DFT results

[BEEF-vdW] PdPt₄Ti₅ in P4/mmm: electronic DOS in a window of about ±0.4 eV centered on the Fermi energy = 1.069 states/eV per atom
[HISS] InS₂Sc₄ in Cmcm, neutral Sc vacancy (V_Sc) (10-fold site), 28-atom cell: electronic DOS in a window of about ±0.4 eV centered on the Fermi energy = 0.483 states/eV per atom
[optB88-vdW] AlBaCuSi₂ in I4̄m2, Zn atom occupying a Si lattice site (Zn_Si), 1 in 10: electronic DOS in a window of about ±0.4 eV centered on the Fermi energy = 0.236 states/eV per atom
[mBEEF] NbO₆RuSr₂ in Fm3̄m, Fe atom occupying a Ru lattice site (Fe_Ru), 1 in 4: electronic DOS in a window of about ±0.4 eV centered on the Fermi energy = 0.179 states/eV per atom, spin polarisation near the Fermi level = -86.33 %, net magnetic moment of the simulation cell (spin only) = 8 μB, highest spin moment of any atom = 4.084 μB
[r2SCAN+SOC] IrLa₄PdTe₂ in P2/m, neutral Te vacancy (V_Te) (site 1 of 2), 32-atom cell: electronic DOS in a window of about ±0.4 eV centered on the Fermi energy = 0.638 states/eV per atom
[HSE06] AsBaCu in P6₃/mmc, neutral Ba vacancy (V_Ba), 24-atom cell (remark: doubtful): electronic DOS in a window of about ±0.4 eV centered on the Fermi energy = 0.266 states/eV per atom
[OFR2] Ge₄Ni₄Sc₃ in Immm: electronic DOS in a window of about ±0.4 eV centered on the Fermi energy = 0.541 states/eV per atom
[HSE06] ScTe in P6₃/mmc, Cl atom occupying a Te lattice site (Cl_Te) (site 2 of 2), 1 in 16: electronic DOS in a window of about ±0.4 eV centered on the Fermi energy = 0.490 states/eV per atom
[r2SCAN+rVV10] AgIn₄Ni in P4/mmm, neutral Ni-on-Ag antisite defect (Ni_Ag), 24-atom cell: electronic DOS in a window of about ±0.4 eV centered on the Fermi energy = 0.403 states/eV per atom
[HSE06] B₂Rh₅Sc₂V in P4/mbm: electronic DOS in a window of about ±0.4 eV centered on the Fermi energy = 0.175 states/eV per atom, spin polarisation near the Fermi level = 16.22 %, highest spin moment of any atom = 1.676 μB
[HSE06] AuPd₄Pt₃ in C2/m, neutral Au-on-Pd antisite defect (Au_Pd) (next to 3 Au, 4 Pd and 5 Pt), 32-atom cell: electronic DOS in a window of about ±0.4 eV centered on the Fermi energy = 1.032 states/eV per atom
[r2SCAN+SOC] La₄Pt in I4/m: electronic DOS in a window of about ±0.4 eV centered on the Fermi energy = 1.230 states/eV per atom